TcSi [#198]
functional: r²SCAN
average formation energy E_f for a vacancy set: 2.13 eV

Ti2NbPd [#123]
functional: r²SCAN
average formation energy E_f for a vacancy set: 2.21 eV